Relaxed structures from a DFT study of Mn on Al's site at the antiphase boundary on (110) in IrAl (Pm-3m)

They can include metastable forms and reference structures, such as a clean host or a free molecule. Learned potentials proposed many of the starting structures, and made any amorphous part.

A guest at one site (Al65Ir66Mn, net moment 4.7 μB), relaxed in r2SCAN:
132
Lattice="0 8.4674 0 -8.9811 0 0 -1.4968 0.7234 23.4705" pbc="T T T"
Ir -8.977 1.736 0.935
Ir -5.985 1.736 0.935
Ir -2.99 1.734 0.931
Al -7.481 3.849 0.935
Al -4.489 3.849 0.937
Al -1.492 3.849 0.937
Ir -8.977 5.963 0.935
Ir -5.985 5.963 0.935
Ir -2.99 5.965 0.931
Al -7.481 8.082 0.938
Al -4.486 8.082 0.937
Al -1.495 8.082 0.937
Ir -8.978 3.846 3.041
Ir -5.985 3.846 3.041
Ir -2.991 3.846 3.038
Ir -8.979 8.08 3.039
Ir -5.984 8.08 3.039
Ir -2.991 8.08 3.036
Al -7.482 1.728 3.058
Al -4.489 1.728 3.058
Al -1.493 1.728 3.058
Al -7.482 5.962 3.058
Al -4.489 5.962 3.058
Al -1.493 5.962 3.057
Ir -8.979 1.72 5.145
Ir -5.985 1.72 5.145
Ir -2.991 1.72 5.143
Ir -8.979 5.955 5.145
Ir -5.985 5.954 5.145
Ir -2.991 5.954 5.143
Al -7.482 3.836 5.182
Al -4.488 3.836 5.181
Al -1.494 3.836 5.181
Al -7.482 8.07 5.181
Al -4.488 8.07 5.181
Al -1.494 8.07 5.181
Ir -8.979 3.819 7.245
Ir -5.985 3.818 7.245
Ir -2.991 3.818 7.244
Ir -8.979 8.052 7.244
Ir -5.985 8.052 7.244
Ir -2.991 8.052 7.244
Al -7.482 1.706 7.317
Al -4.488 1.706 7.316
Al -1.494 1.706 7.316
Al -7.482 5.94 7.317
Al -4.488 5.94 7.316
Al -1.494 5.94 7.317
Ir -8.979 1.587 9.365
Ir -5.984 1.586 9.364
Ir -2.991 1.586 9.364
Al -7.482 3.742 9.448
Al -4.488 3.742 9.449
Al -1.495 3.742 9.448
Ir -8.979 5.82 9.365
Ir -5.985 5.82 9.365
Ir -2.991 5.82 9.364
Al -7.482 7.976 9.448
Al -4.488 7.976 9.448
Al -1.495 7.976 9.448
Al -8.976 0.448 11.653
Al -5.982 0.448 11.653
Al -2.989 0.449 11.653
Ir -7.479 2.603 11.733
Ir -4.486 2.603 11.736
Ir -1.493 2.604 11.733
Al -8.976 4.682 11.653
Al -5.982 4.682 11.653
Al -2.989 4.682 11.653
Ir -7.479 6.838 11.734
Ir -4.486 6.838 11.736
Ir -1.492 6.838 11.734
Al -8.977 2.485 13.784
Al -5.984 2.485 13.785
Al -2.988 2.485 13.785
Al -8.977 6.718 13.784
Al -5.984 6.718 13.785
Al -2.988 6.718 13.785
Ir -7.48 4.606 13.851
Ir -4.486 4.606 13.855
Ir -1.492 4.606 13.851
Ir -7.479 8.84 13.853
Ir -4.486 8.84 13.856
Ir -1.492 8.84 13.853
Al -8.976 4.589 15.921
Al -5.985 4.588 15.92
Al -2.987 4.588 15.92
Ir -1.491 6.701 15.95
Al -8.976 8.822 15.918
Al -5.982 8.822 15.921
Al -2.99 8.822 15.92
Ir -7.481 2.473 15.951
Ir -4.486 2.472 15.955
Ir -1.491 2.474 15.95
Ir -7.48 6.701 15.95
Ir -4.486 6.703 15.955
Al -5.983 2.463 18.043
Al -2.989 2.463 18.043
Al -5.983 6.695 18.043
Al -2.989 6.695 18.043
Ir -7.461 8.812 18.036
Ir -1.511 8.812 18.035
Al -8.977 2.45 18.056
Ir -7.481 4.578 18.055
Ir -4.486 4.578 18.062
Ir -1.491 4.578 18.055
Al -8.977 6.709 18.056
Ir -4.486 8.812 18.068
Ir -7.462 2.486 20.175
Ir -4.487 2.457 20.176
Ir -1.512 2.486 20.175
Al -8.977 4.575 20.166
Al -5.98 4.575 20.166
Al -2.993 4.575 20.166
Ir -7.461 6.664 20.175
Ir -4.486 6.693 20.175
Ir -1.511 6.664 20.175
Mn -8.977 8.809 20.169
Al -6.002 8.809 20.166
Al -2.971 8.809 20.166
Al -8.977 2.444 22.273
Al -5.984 2.458 22.287
Al -2.99 2.458 22.287
Ir -7.482 4.574 22.298
Ir -4.487 4.574 22.292
Ir -1.492 4.574 22.298
Al -8.977 6.704 22.273
Al -5.984 6.69 22.287
Al -2.99 6.69 22.287
Ir -7.462 8.807 22.318
Ir -4.487 8.808 22.286
Ir -1.512 8.808 22.317

A guest at one site (Al65Ir66Mn, net moment 4.1 μB), relaxed in r2SCAN:
132
Lattice="0 8.4674 0 -8.9811 0 0 -1.4968 0.7234 23.4705" pbc="T T T"
Ir -8.978 1.73 0.926
Ir -5.984 1.731 0.926
Ir -2.99 1.73 0.926
Al -7.481 3.847 0.935
Al -4.487 3.847 0.934
Al -1.494 3.847 0.935
Ir -8.978 5.965 0.926
Ir -5.984 5.965 0.926
Ir -2.99 5.964 0.926
Al -7.481 8.08 0.935
Al -4.487 8.08 0.935
Al -1.494 8.08 0.935
Ir -8.978 3.845 3.032
Ir -5.984 3.845 3.032
Ir -2.991 3.845 3.032
Ir -8.978 8.077 3.034
Ir -5.984 8.078 3.033
Ir -2.991 8.078 3.033
Al -7.481 1.726 3.056
Al -4.488 1.726 3.055
Al -1.494 1.726 3.056
Al -7.481 5.96 3.056
Al -4.488 5.961 3.056
Al -1.494 5.96 3.056
Ir -8.978 1.72 5.137
Ir -5.983 1.72 5.139
Ir -2.992 1.72 5.139
Ir -8.978 5.952 5.141
Ir -5.985 5.954 5.14
Ir -2.991 5.954 5.14
Al -7.481 3.835 5.178
Al -4.488 3.836 5.178
Al -1.495 3.835 5.177
Al -7.481 8.069 5.179
Al -4.488 8.069 5.181
Al -1.495 8.069 5.179
Ir -8.979 3.817 7.238
Ir -5.984 3.82 7.239
Ir -2.992 3.82 7.239
Ir -8.978 8.054 7.236
Ir -5.985 8.054 7.243
Ir -2.991 8.055 7.243
Al -7.474 1.706 7.306
Al -4.488 1.708 7.32
Al -1.501 1.706 7.306
Al -7.482 5.941 7.316
Al -4.488 5.942 7.312
Al -1.493 5.941 7.316
Ir -8.979 1.616 9.328
Ir -5.991 1.591 9.366
Ir -2.983 1.591 9.367
Al -4.488 3.743 9.447
Al -7.475 3.756 9.445
Al -1.501 3.757 9.446
Ir -8.978 5.827 9.361
Ir -5.979 5.825 9.358
Ir -2.996 5.826 9.358
Al -7.482 7.979 9.453
Al -4.488 7.985 9.454
Al -1.495 7.979 9.452
Mn -8.977 0.457 11.621
Al -5.997 0.454 11.66
Al -2.975 0.455 11.661
Ir -7.475 2.618 11.729
Ir -4.487 2.61 11.737
Ir -1.499 2.621 11.727
Al -8.976 4.688 11.654
Al -5.978 4.69 11.654
Al -2.994 4.691 11.654
Ir -7.463 6.823 11.744
Ir -4.486 6.846 11.739
Ir -1.508 6.825 11.745
Al -8.978 2.469 13.773
Al -5.986 2.485 13.785
Al -2.987 2.485 13.785
Al -8.976 6.728 13.781
Al -5.98 6.715 13.793
Al -2.992 6.715 13.793
Ir -7.481 4.604 13.862
Ir -4.486 4.604 13.863
Ir -1.492 4.604 13.862
Ir -7.468 8.834 13.875
Ir -4.486 8.841 13.863
Ir -1.504 8.834 13.874
Al -8.977 4.586 15.921
Al -5.985 4.586 15.924
Al -2.987 4.586 15.924
Al -8.977 8.819 15.923
Al -5.983 8.82 15.926
Al -2.988 8.82 15.925
Ir -7.481 2.47 15.963
Ir -4.486 2.469 15.963
Ir -1.491 2.47 15.963
Ir -7.48 6.698 15.968
Ir -4.486 6.702 15.964
Ir -1.491 6.697 15.968
Al -8.977 2.461 18.045
Al -5.984 2.461 18.045
Al -2.989 2.461 18.045
Al -8.977 6.693 18.047
Al -5.984 6.694 18.047
Al -2.988 6.694 18.047
Ir -7.48 4.575 18.073
Ir -4.486 4.577 18.07
Ir -1.492 4.575 18.073
Ir -7.48 8.811 18.071
Ir -4.486 8.81 18.07
Ir -1.492 8.811 18.071
Ir -7.48 2.456 20.178
Ir -4.487 2.456 20.177
Ir -1.493 2.456 20.178
Al -8.977 4.573 20.168
Al -5.983 4.574 20.167
Al -2.99 4.573 20.167
Ir -7.48 6.69 20.178
Ir -4.486 6.69 20.177
Ir -1.493 6.69 20.178
Al -8.977 8.808 20.168
Al -5.983 8.808 20.167
Al -2.99 8.808 20.167
Al -8.977 2.455 22.286
Al -5.984 2.455 22.286
Al -2.99 2.455 22.286
Ir -7.481 4.572 22.287
Ir -4.487 4.572 22.287
Ir -1.493 4.572 22.287
Al -8.977 6.689 22.287
Al -5.984 6.689 22.286
Al -2.99 6.689 22.286
Ir -7.48 8.806 22.287
Ir -4.487 8.806 22.287
Ir -1.493 8.806 22.287

A guest at one site (Al65Ir66Mn, net moment 4.2 μB), relaxed in r2SCAN:
132
Lattice="0 8.4674 0 -8.9811 0 0 -1.4968 0.7234 23.4705" pbc="T T T"
Ir -8.978 1.733 0.927
Ir -5.984 1.733 0.927
Ir -2.99 1.733 0.927
Al -7.481 3.849 0.936
Al -4.487 3.849 0.935
Al -1.494 3.849 0.935
Ir -8.978 5.967 0.927
Ir -5.984 5.966 0.927
Ir -2.99 5.966 0.927
Al -7.481 8.083 0.936
Al -4.487 8.083 0.936
Al -1.494 8.083 0.936
Ir -8.978 3.847 3.034
Ir -5.984 3.847 3.034
Ir -2.991 3.847 3.033
Ir -8.978 8.081 3.034
Ir -5.984 8.081 3.034
Ir -2.991 8.081 3.034
Al -7.481 1.729 3.057
Al -4.488 1.729 3.057
Al -1.494 1.729 3.057
Al -7.481 5.963 3.057
Al -4.487 5.963 3.057
Al -1.494 5.963 3.057
Ir -8.978 1.722 5.14
Ir -5.984 1.722 5.14
Ir -2.991 1.722 5.14
Ir -8.978 5.956 5.141
Ir -5.985 5.956 5.14
Ir -2.99 5.956 5.141
Al -7.481 3.838 5.18
Al -4.488 3.838 5.179
Al -1.494 3.838 5.18
Al -7.481 8.072 5.18
Al -4.488 8.072 5.181
Al -1.494 8.072 5.18
Ir -8.978 3.821 7.242
Ir -5.984 3.82 7.24
Ir -2.991 3.82 7.24
Ir -8.978 8.054 7.243
Ir -5.984 8.056 7.242
Ir -2.991 8.056 7.242
Al -7.482 1.708 7.314
Al -4.487 1.709 7.319
Al -1.493 1.708 7.314
Al -7.482 5.942 7.318
Al -4.487 5.942 7.312
Al -1.493 5.942 7.318
Ir -8.979 1.587 9.363
Ir -5.993 1.59 9.366
Ir -2.982 1.59 9.367
Al -7.479 3.748 9.443
Al -4.488 3.741 9.447
Al -1.496 3.748 9.442
Ir -8.978 5.819 9.368
Ir -5.981 5.823 9.36
Ir -2.994 5.823 9.36
Al -4.488 7.982 9.445
Al -7.483 7.977 9.45
Al -1.492 7.977 9.45
Al -5.978 4.687 11.649
Al -2.994 4.687 11.649
Al -5.984 0.449 11.653
Al -2.988 0.448 11.653
Al -8.976 0.455 11.666
Ir -7.464 2.607 11.716
Ir -4.486 2.605 11.743
Ir -1.506 2.607 11.713
Al -8.976 4.679 11.661
Ir -7.478 6.837 11.729
Ir -4.487 6.842 11.733
Ir -1.494 6.837 11.729
Mn -8.978 2.487 13.783
Al -5.994 2.481 13.789
Al -2.978 2.481 13.788
Ir -7.466 4.618 13.849
Ir -1.507 4.618 13.848
Al -8.977 6.715 13.784
Al -5.981 6.716 13.786
Al -2.992 6.716 13.786
Ir -4.486 4.605 13.858
Ir -7.467 8.818 13.856
Ir -4.486 8.837 13.858
Ir -1.505 8.818 13.856
Al -8.977 4.574 15.908
Al -5.985 4.587 15.923
Al -2.988 4.587 15.923
Al -8.977 8.828 15.912
Al -5.983 8.816 15.924
Al -2.99 8.816 15.924
Ir -7.466 2.465 15.972
Ir -4.486 2.468 15.961
Ir -1.506 2.465 15.973
Ir -7.482 6.699 15.966
Ir -4.486 6.701 15.963
Ir -1.491 6.699 15.966
Al -8.977 2.46 18.043
Al -5.984 2.461 18.046
Al -2.989 2.46 18.046
Al -8.977 6.694 18.044
Al -5.985 6.694 18.046
Al -2.988 6.694 18.046
Ir -7.481 4.579 18.073
Ir -4.486 4.577 18.071
Ir -1.492 4.579 18.073
Ir -7.481 8.807 18.074
Ir -4.486 8.809 18.071
Ir -1.492 8.807 18.074
Ir -7.48 2.457 20.179
Ir -4.487 2.457 20.177
Ir -1.493 2.457 20.179
Al -8.977 4.575 20.167
Al -5.984 4.575 20.167
Al -2.989 4.575 20.167
Ir -7.481 6.691 20.181
Ir -4.487 6.691 20.178
Ir -1.493 6.691 20.181
Al -8.977 8.808 20.168
Al -5.984 8.808 20.167
Al -2.989 8.808 20.167
Al -8.978 2.457 22.287
Al -5.984 2.457 22.286
Al -2.99 2.457 22.286
Ir -7.481 4.573 22.288
Ir -4.487 4.573 22.287
Ir -1.493 4.573 22.288
Al -8.978 6.69 22.287
Al -5.984 6.69 22.287
Al -2.99 6.69 22.287
Ir -7.481 8.808 22.289
Ir -4.487 8.807 22.287
Ir -1.493 8.808 22.289

A guest at one site (Al65Ir66Mn, net moment 4.6 μB), relaxed in r2SCAN:
132
Lattice="0 8.4674 0 -8.9811 0 0 -1.4968 0.7234 23.4705" pbc="T T T"
Ir -8.978 1.732 0.929
Ir -5.984 1.732 0.929
Ir -2.991 1.732 0.928
Al -7.481 3.849 0.937
Al -4.487 3.849 0.936
Al -1.494 3.849 0.936
Ir -8.978 5.966 0.929
Ir -5.984 5.966 0.929
Ir -2.991 5.966 0.928
Al -7.481 8.082 0.937
Al -4.487 8.082 0.936
Al -1.494 8.082 0.936
Ir -8.978 3.847 3.035
Ir -5.984 3.846 3.035
Ir -2.991 3.846 3.034
Ir -8.978 8.08 3.035
Ir -5.984 8.08 3.035
Ir -2.991 8.08 3.035
Al -7.481 1.729 3.058
Al -4.488 1.729 3.058
Al -1.494 1.729 3.058
Al -7.481 5.962 3.058
Al -4.488 5.962 3.058
Al -1.494 5.962 3.057
Ir -8.979 1.722 5.141
Ir -5.985 1.721 5.141
Ir -2.991 1.721 5.141
Ir -8.979 5.955 5.141
Ir -5.985 5.955 5.141
Ir -2.991 5.955 5.141
Al -7.482 3.837 5.18
Al -4.488 3.837 5.18
Al -1.494 3.837 5.18
Al -7.482 8.071 5.18
Al -4.488 8.071 5.18
Al -1.494 8.071 5.18
Ir -8.979 3.82 7.242
Ir -5.985 3.819 7.242
Ir -2.991 3.819 7.242
Ir -8.979 8.054 7.242
Ir -5.985 8.053 7.242
Ir -2.991 8.054 7.242
Al -7.481 1.707 7.316
Al -4.488 1.707 7.315
Al -1.494 1.708 7.316
Al -7.482 5.941 7.315
Al -4.488 5.941 7.315
Al -1.494 5.941 7.316
Ir -8.978 1.587 9.363
Ir -5.984 1.587 9.363
Ir -2.991 1.587 9.363
Al -7.483 3.744 9.448
Al -4.488 3.743 9.447
Al -1.494 3.744 9.448
Ir -8.978 5.821 9.363
Ir -5.984 5.82 9.361
Ir -2.991 5.82 9.361
Al -7.481 7.977 9.447
Al -4.488 7.977 9.448
Al -1.495 7.977 9.447
Al -8.976 0.448 11.65
Al -5.983 0.449 11.654
Al -2.989 0.449 11.654
Ir -7.482 2.606 11.73
Ir -4.486 2.605 11.731
Ir -1.49 2.606 11.729
Al -8.976 4.683 11.655
Al -5.985 4.683 11.652
Al -2.986 4.683 11.652
Ir -7.48 6.834 11.728
Ir -4.486 6.837 11.732
Ir -1.492 6.834 11.727
Al -8.977 2.475 13.794
Al -5.982 2.487 13.782
Al -2.99 2.487 13.782
Ir -7.48 4.607 13.846
Ir -1.492 4.607 13.845
Al -8.977 6.73 13.794
Al -5.983 6.717 13.783
Al -2.989 6.717 13.783
Ir -7.463 8.843 13.829
Ir -1.508 8.842 13.827
Ir -4.486 4.606 13.852
Ir -4.486 8.839 13.857
Al -8.977 4.587 15.92
Al -5.98 4.587 15.921
Al -2.992 4.587 15.921
Mn -8.977 8.82 15.934
Al -5.999 8.821 15.922
Al -2.973 8.821 15.921
Ir -7.463 2.493 15.954
Ir -4.486 2.468 15.959
Ir -1.51 2.493 15.954
Ir -7.463 6.679 15.956
Ir -4.486 6.704 15.958
Ir -1.509 6.679 15.956
Al -8.977 2.448 18.031
Al -5.984 2.462 18.045
Al -2.989 2.462 18.045
Al -8.977 6.706 18.033
Al -5.983 6.693 18.046
Al -2.99 6.693 18.046
Ir -7.482 4.576 18.077
Ir -4.486 4.577 18.073
Ir -1.491 4.576 18.077
Ir -7.462 8.809 18.096
Ir -4.486 8.811 18.068
Ir -1.51 8.809 18.095
Ir -7.481 2.46 20.184
Ir -4.487 2.458 20.18
Ir -1.492 2.46 20.184
Al -8.977 4.574 20.166
Al -5.985 4.574 20.168
Al -2.988 4.574 20.168
Ir -7.481 6.687 20.185
Ir -4.487 6.69 20.18
Ir -1.492 6.687 20.185
Al -8.977 8.808 20.169
Al -5.982 8.808 20.169
Al -2.992 8.808 20.169
Al -8.978 2.457 22.287
Al -5.985 2.457 22.287
Al -2.989 2.457 22.286
Ir -7.481 4.573 22.293
Ir -4.487 4.573 22.29
Ir -1.493 4.573 22.293
Al -8.978 6.69 22.288
Al -5.985 6.69 22.287
Al -2.989 6.69 22.287
Ir -7.48 8.807 22.292
Ir -4.487 8.807 22.289
Ir -1.493 8.807 22.292

A guest at one site (Al65Ir66Mn, net moment 4.7 μB), relaxed in r2SCAN:
132
Lattice="0 8.4674 0 -8.9811 0 0 -1.4968 0.7234 23.4705" pbc="T T T"
Ir -2.991 1.733 0.926
Al -7.481 3.836 0.923
Al -4.487 3.85 0.937
Al -1.494 3.85 0.937
Ir -8.976 5.966 0.938
Ir -5.986 5.966 0.938
Ir -2.991 5.966 0.932
Al -7.481 8.096 0.923
Al -4.488 8.082 0.936
Al -1.493 8.082 0.936
Ir -8.996 1.733 0.958
Ir -5.965 1.733 0.959
Ir -8.977 3.85 3.043
Ir -5.985 3.849 3.043
Ir -2.991 3.847 3.039
Ir -8.977 8.077 3.043
Ir -5.986 8.076 3.043
Ir -2.991 8.078 3.039
Al -7.482 1.728 3.06
Al -4.486 1.728 3.059
Al -1.495 1.728 3.058
Al -7.481 5.962 3.057
Al -4.49 5.962 3.059
Al -1.492 5.962 3.059
Ir -8.979 1.721 5.147
Ir -5.985 1.721 5.147
Ir -2.991 1.721 5.144
Ir -8.978 5.954 5.149
Ir -5.985 5.954 5.149
Ir -2.991 5.954 5.145
Al -7.482 3.836 5.182
Al -4.489 3.837 5.181
Al -1.493 3.837 5.181
Al -7.482 8.07 5.182
Al -4.489 8.07 5.181
Al -1.493 8.07 5.18
Ir -8.979 3.818 7.247
Ir -5.985 3.818 7.247
Ir -2.991 3.818 7.245
Ir -8.979 8.053 7.246
Ir -5.985 8.052 7.246
Ir -2.991 8.052 7.245
Al -7.482 1.706 7.317
Al -4.488 1.706 7.317
Al -1.494 1.706 7.317
Al -7.482 5.94 7.318
Al -4.488 5.94 7.317
Al -1.494 5.94 7.317
Ir -8.979 1.587 9.366
Ir -5.985 1.586 9.366
Ir -2.991 1.586 9.366
Al -7.482 3.742 9.449
Al -4.488 3.742 9.448
Al -1.495 3.742 9.448
Ir -8.979 5.82 9.366
Ir -5.985 5.82 9.366
Ir -2.991 5.82 9.365
Al -7.482 7.976 9.449
Al -4.488 7.976 9.449
Al -1.495 7.976 9.448
Al -8.976 0.448 11.653
Al -5.982 0.448 11.653
Al -2.989 0.448 11.653
Ir -7.479 2.604 11.735
Ir -4.486 2.604 11.736
Ir -1.492 2.604 11.736
Al -8.976 4.682 11.653
Al -5.982 4.682 11.653
Al -2.989 4.682 11.653
Ir -7.479 6.838 11.735
Ir -4.486 6.838 11.736
Ir -1.492 6.838 11.735
Al -8.976 2.484 13.784
Al -5.983 2.484 13.785
Al -2.989 2.484 13.785
Al -8.977 6.718 13.784
Al -5.983 6.718 13.785
Al -2.989 6.718 13.785
Ir -7.479 4.605 13.855
Ir -4.486 4.605 13.857
Ir -1.492 4.606 13.855
Ir -7.479 8.84 13.855
Ir -4.486 8.84 13.857
Ir -1.492 8.84 13.855
Al -8.976 4.588 15.92
Al -5.984 4.588 15.921
Al -2.988 4.588 15.921
Al -8.976 8.822 15.92
Al -5.984 8.821 15.921
Al -2.988 8.821 15.921
Ir -7.479 2.47 15.954
Ir -4.486 2.47 15.957
Ir -1.492 2.47 15.954
Ir -7.48 6.703 15.953
Ir -4.486 6.704 15.956
Ir -1.492 6.704 15.953
Al -8.976 2.463 18.041
Al -5.982 2.463 18.043
Al -2.991 2.462 18.043
Al -8.977 6.696 18.044
Al -5.985 6.696 18.043
Al -2.987 6.696 18.043
Ir -7.481 4.581 18.059
Ir -4.486 4.58 18.063
Ir -1.491 4.582 18.058
Ir -7.481 8.808 18.058
Ir -4.486 8.81 18.063
Ir -1.492 8.809 18.058
Ir -7.462 2.458 20.144
Ir -1.512 2.458 20.143
Ir -4.486 2.458 20.176
Al -8.977 4.562 20.179
Al -5.984 4.576 20.165
Al -2.989 4.576 20.165
Ir -7.482 6.692 20.163
Ir -4.487 6.692 20.17
Ir -1.491 6.692 20.163
Al -8.977 8.822 20.178
Al -5.983 8.808 20.165
Al -2.99 8.808 20.165
Mn -8.977 2.457 22.286
Al -6.003 2.457 22.286
Al -2.971 2.457 22.286
Ir -7.462 4.602 22.287
Ir -4.487 4.572 22.286
Ir -1.512 4.602 22.286
Al -8.977 6.691 22.286
Al -5.981 6.691 22.286
Al -2.993 6.691 22.286
Ir -7.462 8.779 22.286
Ir -4.487 8.809 22.286
Ir -1.512 8.779 22.286
